With DFT (LDA), we obtain for ordered Mg0.4Cd0.6Te (space group R-3m, #166) a volume of 26.4 Å³/atom.
With DFT-r2SCAN, we obtain for SnCO2Cl (space group C2/m) a formation energy of -1.23 eV/atom.
Calculations on MgCo2P2 (space group I4/mmm) with DFT-HSE06 yield a bulk modulus of 181 GPa.
With DFT-r2SCAN, we obtain for Al1 Ca1 Ga3 (space group I4mm, #107) a volume of 20.2 Å³/atom.